Computed values

formula & symmetry & functional & remark & formation energy [eV per atom] \\
\hline
GaSc2N3 & P-3m1 & PET-OMAD-S (machine-learned potential) & - & -1.44 \\
MgZnAl4O8 & F-43m & DFT-PBE & doubtful: it includes the strain energy of another functional's geometry & -2.81 \\
TaWMo$_{2}$ & P2/m, No. 10 & DFT-r2SCAN & doubtful: it includes the strain energy of another functional's geometry & -0.08 \\
Ni$_{3}$Al$_{2}$O$_{6}$ & Pnnm, No. 58 & PBE+U & - & -2.05 \\